Simulation summary

* tetragonal SnAgTe$_{2}$ (space group No. 123): r2SCAN+rVV10 rigidity modulus 23 GPa, E 61 GPa